compound	symmetry	functional	remark	result
F5IrTi	R-3	r²SCAN+U	the magnetic order is undecided	max. atomic moment 1.53 Bohr magnetons; spontaneous magnetization 0.08 T; min(E_non-FM) − EFM 0.0 meV per magnetic atom
Sr2MgAlN3	Cm	DFT (r2SCAN)	-	formation enthalpy -1.0 eV/atom
Ga2HfN5Ta	Pca21	DFT (r2SCAN)	-	calculated minimum direct band gap 1.67 eV
CsAgI2	C2/c	hybrid DFT (HSE06)	-	calculated band-gap energy 3.5 eV